DFT results

crystal  space group  functional  D_calc [g/cm3]  ΔE vs. competing phases [meV/atom]  total density of states (TDOS) at E_F [per eV per atom]
ThIBr  P63/mmc, No. 194  rev-vdW-DF2  7.39  21  0.37